Relaxed structures from a DFT study of the reaction N-H* + Ta(NtBu)(NEt2)3 → N-Ta(NHtBu)(NEt2)3* (addition across a double bond) on β-Si3N4(0001) with 6.0 NH2 and 6.0 NH per nm²

They can include metastable forms, forms that only their symmetry keeps from distorting, and reference structures, such as a clean host or a free molecule. Many lattices were held, and may come from another functional. Learned potentials proposed many of the starting structures, and made any amorphous part.

A slab (16 C, 84 H, 73 N, 45 Si and 1 Ta atoms), relaxed in r2SCAN+rVV10 with the first 60 atoms held:
219
Lattice="13.1581 0 0 -6.5791 11.3953 0 0 0 30" pbc="T T F"
H 10.907 0.976 6
H 6.859 1.361 6
H 1.971 1.461 6
H 4.328 4.775 6
H 0.28 5.159 6
H 8.55 5.26 6
H -2.251 8.573 6
H 6.859 8.958 6
H 1.971 9.058 6
H 4.546 1.866 6.36
H -0.657 2.727 6.36
H 9.269 3.005 6.359
H -2.033 5.664 6.36
H 5.922 6.525 6.36
H 2.689 6.803 6.359
H 4.546 9.463 6.36
H -0.657 10.323 6.36
H -3.89 10.602 6.359
N 8.772 0 7.197
Si 10.487 0.212 7.197
Si 7.731 1.379 7.197
Si 1.52 2.207 7.197
N -0.203 2.392 7.197
N 4.609 2.426 7.197
N 8.752 2.779 7.197
N 2.193 3.798 7.197
Si 3.908 4.011 7.197
Si 1.152 5.177 7.197
Si 8.099 6.006 7.197
N -1.97 6.225 7.197
N 6.376 6.191 7.197
N 2.173 6.577 7.197
N -4.386 7.597 7.197
Si -2.672 7.809 7.197
Si 7.731 8.975 7.197
Si 1.52 9.804 7.197
N -0.203 9.989 7.197
N 4.609 10.023 7.197
N -4.406 10.375 7.197
N 4.386 0 8.649
N 10.985 1.02 8.649
N 1.97 1.372 8.649
N 6.783 1.406 8.649
Si 5.059 1.591 8.649
Si -1.152 2.42 8.649
Si 9.251 3.586 8.649
N -2.193 3.799 8.649
N 4.406 4.818 8.649
N 0.203 5.205 8.649
N 8.549 5.171 8.649
Si -1.52 5.389 8.649
Si 5.427 6.218 8.649
Si 2.672 7.384 8.649
N 4.386 7.597 8.649
N -2.173 8.617 8.649
N 1.97 8.969 8.649
N 6.782 9.003 8.649
Si 5.059 9.188 8.649
Si -1.152 10.017 8.649
Si -3.908 11.183 8.649
Si 10.491 0.197 10.101
Si 7.74 1.388 10.099
Si 1.504 2.21 10.099
N -0.22 2.386 10.093
N 4.617 2.416 10.089
N 8.765 2.787 10.087
N 2.192 3.801 10.127
Si 3.912 3.998 10.098
Si 1.162 5.196 10.101
Si 8.082 6.005 10.101
N -1.963 6.208 10.092
N 6.356 6.192 10.097
N 2.177 6.605 10.109
N 8.77 7.596 10.127
Si -2.666 7.792 10.093
Si 7.737 8.987 10.095
Si 1.508 9.797 10.13
N -0.217 9.984 10.092
N 4.612 10.004 10.098
N -4.401 10.388 10.089
N 2.193 11.39 10.136
N 6.799 1.432 11.547
Si 5.082 1.589 11.545
Si 9.254 3.599 11.543
N 8.532 5.17 11.549
Si -1.499 5.372 11.546
N -2.164 8.592 11.544
N 6.792 9.018 11.549
Si -1.175 10.009 11.537
Si -3.911 11.203 11.543
N 4.382 0.006 11.623
N 10.99 0.989 11.558
N 1.945 1.374 11.552
Si -1.164 2.395 11.555
N -2.186 3.789 11.632
N 4.404 4.803 11.553
N 0.22 5.222 11.554
Si 5.409 6.207 11.557
Si 2.649 7.411 11.587
N 1.923 8.981 11.627
Si 5.068 9.18 11.561
N 4.375 7.596 11.664
N -0.163 2.408 12.938
N 4.539 2.442 12.92
N 8.768 2.727 12.917
N -2.018 6.225 12.927
N 6.42 6.215 12.936
N 4.54 10.041 12.945
N -0.198 10.062 12.927
N -4.377 10.308 12.92
Si 10.459 0.227 13.023
Si 7.729 1.38 13.018
Si 1.53 2.206 13.013
Si 3.888 4.016 13.005
Si 1.137 5.158 13.022
Si 8.114 5.993 13.015
N 2.159 6.537 12.98
Si -2.677 7.797 12.991
Si 7.75 8.948 12.989
Si 1.482 9.823 13.118
N 8.759 0.006 13.197
N 2.187 3.796 13.174
N -4.377 7.58 13.164
H 4.094 1.808 13.586
H 9.504 2.699 13.623
H -0.501 3.09 13.62
H -2.449 5.595 13.605
H 6.091 6.895 13.624
H -3.615 10.259 13.597
H -0.597 10.715 13.597
H 2.923 6.465 13.655
H 4.158 9.414 13.651
N 10.914 1.123 14.424
N 2.102 1.364 14.413
N 6.79 1.442 14.429
N 4.341 4.904 14.417
N 0.122 5.037 14.41
N 8.665 5.162 14.428
N -2.192 8.675 14.396
N 6.745 8.911 14.382
H 6.07 9.664 14.426
H 1.788 0.41 14.537
H 5.989 2.052 14.482
H 5.33 5.093 14.521
H -1.185 8.782 14.467
H 11.9 1.308 14.559
H 8.337 4.213 14.561
H -0.558 5.77 14.555
H 1.625 8.096 14.629
N 1.747 9.113 14.686
H 6.797 0.715 15.131
H 4.497 8.008 15.142
H 10.485 0.776 15.272
H 2.038 1.887 15.277
H 3.953 4.521 15.271
H 0.626 4.836 15.264
H 8.576 5.701 15.28
H -2.555 8.27 15.251
H 7.248 8.817 15.256
H -0.562 10.133 15.655
H 4.559 0.965 15.821
H -0.507 7.282 16.167
H 3.257 7.312 16.155
C 4.18 7.902 16.192
H 5.661 10.117 16.171
H 8.4 1.319 16.266
H -2.881 10.171 16.264
H 5.211 6.044 16.542
N -0.131 10.401 16.537
H 6.249 7.449 16.718
Ta 1.84 9.686 16.683
C 4.964 1.026 16.835
H 5.806 1.721 16.843
N 3.85 9.212 16.762
C 5.244 7.071 16.912
H 9.644 3.214 17.029
C 4.991 10.076 17.038
H 10.785 1.875 17.064
H 0.024 5.87 17.09
C -0.543 6.8 17.149
H 4.598 11.086 17.144
C 8.681 1.315 17.323
C -2.49 10.179 17.285
H -1.587 6.549 17.369
C -1.208 11.029 17.35
H 4.179 1.436 17.48
C 9.867 2.26 17.516
H 2.664 5.739 17.582
H -2.325 9.144 17.596
N 2.313 11.329 17.748
H 7.818 1.752 17.853
N 1.397 8.19 17.932
H -3.254 10.611 17.94
H 5.094 7.044 17.994
H 6.573 8.977 18.12
C 0.023 7.735 18.202
H -0.626 8.603 18.278
C 5.845 9.772 18.281
H 10.071 2.46 18.571
C 2.416 5.988 18.618
H 6.401 10.674 18.561
H 3.329 7.938 18.663
C 2.346 7.5 18.816
C -0.773 11.191 18.802
H 6.589 0.546 18.883
H 1.473 5.497 18.872
H 10.534 0.254 19.027
H 5.225 9.488 19.134
C 2.954 11.195 19.058
H 0.007 7.241 19.183
H 3.117 10.131 19.246
H -0.388 10.261 19.226
H 3.191 5.565 19.265
H 4.958 0.125 19.409
H 2.06 7.703 19.862
H 8.501 1.438 20.082
C 8.79 0.397 20.252
H 1.313 11.227 20.5
H 9.453 0.378 21.122

A slab (16 C, 84 H, 73 N, 45 Si and 1 Ta atoms), relaxed in r2SCAN+rVV10 with the first 60 atoms held:
219
Lattice="13.1581 0 0 -6.5791 11.3953 0 0 0 30" pbc="T T F"
H 10.907 0.976 6
H 6.859 1.361 6
H 1.971 1.461 6
H 4.328 4.775 6
H 0.28 5.159 6
H 8.55 5.26 6
H -2.251 8.573 6
H 6.859 8.958 6
H 1.971 9.058 6
H 4.546 1.866 6.36
H -0.657 2.727 6.36
H 9.268 3.005 6.359
H -2.033 5.664 6.36
H 5.922 6.525 6.36
H 2.69 6.803 6.359
H 4.546 9.463 6.36
H -0.657 10.323 6.36
H -3.89 10.602 6.359
N 8.772 0 7.197
Si 10.487 0.212 7.197
Si 7.731 1.378 7.197
Si 1.52 2.207 7.197
N -0.203 2.392 7.197
N 4.609 2.426 7.197
N 8.752 2.779 7.197
N 2.193 3.798 7.197
Si 3.908 4.011 7.197
Si 1.152 5.177 7.197
Si 8.099 6.006 7.197
N -1.97 6.225 7.197
N 6.376 6.19 7.197
N 2.173 6.577 7.197
N -4.386 7.597 7.197
Si -2.672 7.809 7.197
Si 7.731 8.975 7.197
Si 1.52 9.804 7.197
N -0.203 9.989 7.197
N 4.609 10.023 7.197
N -4.406 10.375 7.197
N 4.386 0 8.649
N 10.985 1.02 8.649
N 1.97 1.372 8.649
N 6.782 1.406 8.649
Si 5.059 1.591 8.649
Si -1.152 2.42 8.649
Si 9.251 3.586 8.649
N -2.193 3.798 8.649
N 4.406 4.818 8.649
N 0.203 5.205 8.649
N 8.549 5.171 8.649
Si -1.52 5.39 8.649
Si 5.427 6.218 8.649
Si 2.672 7.384 8.649
N 4.386 7.597 8.649
N -2.173 8.617 8.649
N 1.97 8.969 8.649
N 6.782 9.003 8.649
Si 5.059 9.188 8.649
Si -1.152 10.017 8.649
Si -3.908 11.183 8.649
N 8.776 -0.001 10.129
Si 10.498 0.195 10.101
Si 7.741 1.389 10.099
Si 1.503 2.211 10.092
N -0.221 2.397 10.091
N 4.618 2.414 10.09
N 8.757 2.794 10.092
N 2.193 3.801 10.126
Si 3.915 3.999 10.095
Si 1.159 5.192 10.101
Si 8.084 6.01 10.1
N -1.968 6.211 10.091
N 6.359 6.198 10.097
N 2.184 6.592 10.096
N 8.768 7.599 10.136
Si -2.669 7.798 10.099
Si 7.731 8.989 10.128
Si 1.508 9.806 10.1
N -0.216 9.989 10.09
N 4.631 10.006 10.108
N -4.405 10.389 10.095
N 1.945 1.376 11.539
Si 5.076 1.579 11.544
Si -1.173 2.413 11.548
N 4.418 4.803 11.546
N -2.163 8.597 11.546
Si -1.163 10.004 11.548
N 10.995 0.998 11.552
N 6.795 1.417 11.552
Si 9.24 3.606 11.553
N 10.958 3.803 11.642
N 0.21 5.226 11.551
N 8.524 5.179 11.554
Si -1.509 5.39 11.554
Si 5.418 6.214 11.559
Si 2.671 7.404 11.557
N 1.96 8.977 11.555
N 6.811 9.027 11.618
Si 5.092 9.19 11.582
Si -3.914 11.201 11.551
N -2.194 11.392 11.633
N 4.39 7.603 11.661
N -0.17 2.427 12.927
N 4.544 2.435 12.919
N 8.755 2.718 12.927
N 6.427 6.243 12.945
N -2.014 6.255 12.939
N 2.173 6.529 12.938
N -0.15 10.029 12.923
N -4.382 10.342 12.947
Si 10.484 0.232 13.02
Si 7.725 1.359 13.014
Si 1.52 2.219 12.984
Si 3.878 4.005 12.982
Si 1.138 5.17 13.013
Si 8.126 6.019 13.017
Si -2.671 7.833 13.015
Si 1.538 9.81 13.013
N 4.582 10.051 12.975
N 2.179 3.802 13.145
Si 7.749 8.985 13.114
N 8.78 0 13.182
N -4.372 7.602 13.202
H 4.114 1.8 13.592
H 9.519 2.666 13.604
H -0.494 3.121 13.603
H -2.449 5.622 13.613
H 2.933 6.462 13.617
H 6.085 6.906 13.64
H 4.131 9.424 13.646
H -3.6 10.319 13.603
H -0.497 10.7 13.61
N 10.915 1.173 14.399
N 6.719 1.294 14.417
N 2.082 1.412 14.397
N 4.335 4.896 14.373
N 0.145 5.088 14.424
H 5.32 5.12 14.413
N 8.678 5.141 14.391
N -2.22 8.775 14.379
N 2.083 8.973 14.428
H 11.892 1.402 14.522
H 6.04 2.034 14.542
H 8.357 4.184 14.464
H 1.772 8.015 14.53
H -1.243 8.966 14.549
H 1.651 0.524 14.619
H -0.537 5.822 14.563
H 6.158 9.708 14.575
N 6.938 9.042 14.657
H 2.092 2.017 15.206
H -2.738 8.612 15.23
H 10.487 0.864 15.259
H 7.2 1.082 15.282
H 4.008 4.523 15.255
H 0.644 4.877 15.279
H 8.541 5.634 15.264
H 4.593 7.066 15.251
H 1.94 9.497 15.283
H -4.23 10.525 15.64
H -2.833 6.39 15.848
H 4.033 0.636 15.86
H 6.311 5.208 15.865
H 4.643 8.506 16.225
C 4.718 7.415 16.286
H 12.525 0.01 16.57
N -4.485 10.286 16.594
H 3.623 10.466 16.607
Ta 7.274 8.772 16.686
H -1.787 10.658 16.669
C 4.187 0.16 16.833
C 6.407 5.688 16.848
N 6.058 7.096 16.781
H 1.518 1.436 16.873
H 3.256 5.892 16.897
C -2.559 6.409 16.903
H 2.639 7.536 16.856
H -1.465 6.391 16.96
H 7.475 5.639 17.071
C 3.516 6.931 17.108
H -2.777 8.548 17.072
H 10.216 0.745 17.218
H -2.927 5.486 17.363
C 3.977 11.118 17.412
H 4.759 0.845 17.469
C 5.501 11.091 17.521
C -3.729 11.189 17.488
H 4.666 4.538 17.557
C -3.092 7.651 17.608
C 2.027 1.072 17.765
N 8.613 7.7 17.779
C 5.675 4.808 17.871
N 6.039 9.779 17.872
H 6.234 3.876 18.009
H 2.67 1.867 18.16
H 3.699 7.022 18.181
H 12.389 0.447 18.261
H 3.498 10.799 18.341
H 1.258 0.862 18.512
H -2.615 7.709 18.596
H 5.594 5.3 18.845
H -2.705 9.791 18.83
H 8.724 5.921 18.917
H 7.163 6.71 18.917
C -3.455 10.579 18.864
C 8.232 6.906 18.956
H 4.417 9 18.98
C 5.485 9.231 19.108
H 5.97 8.275 19.302
H -4.373 10.17 19.287
H -3.088 11.361 19.535
H 5.057 11.055 20.237
C 8.553 7.557 20.3
C 5.659 10.145 20.316
H -3.548 7.809 20.407
H 7.977 8.474 20.441
H 6.704 10.446 20.434
H 8.294 6.867 21.109
H 5.348 9.623 21.225
